First-principles data

Formula & Symmetry & System & measured & Theory & Remark & Result \\
\hline
PtRb4As2 & R-3m & - & - & PET-OMat-S (machine-learned potential) & without LO-TO splitting & highest zone-center phonon 249 cm⁻¹ \\
Hf4Ru3Co & Pmmm & - & - & PBEsol+SOC & - & density of states within about 0.2 eV of the Fermi level 0.538 states/eV per atom; largest spin moment on one atom 0.569 μB; largest orbital moment on one atom, in size 0.041 μB \\
UWN4 & P4/mmm & - & - & revTPSS & - & computed band gap 0.0 eV \\
HfAg3KTe4 & P-43m & - & - & DFT (LDA) & - & electron effective mass 0.42 electron masses \\
FeHf3 & Pnma & - & - & DFT (LDA) & doubtful: it includes the strain energy of another functional's geometry & energy relative to the Cmcm structure 16.03 meV/atom \\
CrRbTe2O8 & P-3 & - & - & hybrid DFT (HSE06) & doubtful & hole mass (harmonic mean over directions) 6.178 m_e \\
Ni2Si (dinickel silicide) & Fm-3m & at the lattice parameters of Pd2Si & unstrained Ni2Si (Pnma): band gap = 0 eV (metallic, no gap) & hybrid DFT (HSE06) & - & computed band gap 0.0 eV \\
AgBC4N4 (silver tetracyanoborate) & P-43m & ε_biax = +1.6% in the (001) plane & - & GAM & - & median energy of the optical transitions 7.747 eV; energy relative to the unstrained cell 0.129 meV/atom; mean in-plane stress, positive in tension 0.105 GPa \\
MnLi2TeO6 & R3 & parallel spin configuration & - & DFT (r2SCAN) & - & largest spin moment on one atom 2.793 μB \\
In6N3As2Sb & Cm & - & - & PET-MAD-S 1.6 (machine-learned potential) & - & elastic Debye temperature 264.9 K \\
Zr3O & P6322 & 15 GPa & - & DFT (r2SCAN) & - & density of states within about 0.2 eV of the Fermi level 0.552 states/eV per atom \\
VCrB2 & Amm2 & +1.5% biaxial strain in the (001) plane & - & BLYP & - & density of states within about 0.2 eV of the Fermi level 0.582 states/eV per atom; mean Fermi velocity 3.378 10⁵ m/s \\
ZnPt3Sc4 & P4/mmm & - & - & DFT (PBEsol) & - & volume 17 Å³ per atom \\
tetragonal caesium lead bromide & - & ε_biax = -1.2% in the (001) plane & - & hybrid DFT (HSE06) & - & electron effective mass 0.24 electron masses \\
Ag2GeS3 & Cmc21 & under uniaxial strain of -1.2% in the [010] direction & - & DFT (r2SCAN) & - & energy relative to the unstrained cell 0.441 meV/atom; uniaxial stress, positive in tension -0.503 GPa \\
PtHf3Se8 & P-1 & P-1 site ordering & - & r²SCAN+D3(BJ) & - & hole mass (harmonic mean over directions) 0.303 m_e \\
FeRu2V5 & I4/mmm & under uniaxial strain of +2% in the [001] direction & - & DFT (PBEsol) & - & density of states within about 0.2 eV of the Fermi level 0.867 states/eV per atom; energy relative to the unstrained cell 5.361 meV/atom; uniaxial stress, positive in tension 6.988 GPa \\
Ti2Se3 & R-3m & under uniaxial strain of -1% in the [11-20] direction & - & GFN1-xTB (tight binding) & - & density of states within about 0.2 eV of the Fermi level 4.670 states/eV per atom; energy relative to the unstrained cell 0.453 meV/atom; uniaxial stress, positive in tension -0.884 GPa \\
GaAuNa2F6 & C2/m & ε_biax = +1% in the (100) plane & - & GLLB-SC & - & electron effective mass 1.29 electron masses \\
SnAlAgSe4 & I-4 & - & - & DFT (r2SCAN) & - & electron effective mass 0.20 electron masses \\
K3FeO4 (potassium ferrate(V)) & I4/mmm & - & - & HSE03 & - & magnetic moment 0.6 μB per atom \\
CuAl2-type In2Ag & - & uniaxial strain ∥ [001]: +1.5%, transverse dimensions constant & - & HISS & - & density of states within about 0.2 eV of the Fermi level 0.327 states/eV per atom \\
ordered In0.75Ga0.125Al0.125N & P3m1 & - & - & GFN1-xTB (tight binding) & - & volume 16 Å³ per atom \\
InB4P3N2 & R3m & - & - & rev-vdW-DF2 & - & density of states within about 0.2 eV of the Fermi level 0.129 states/eV per atom \\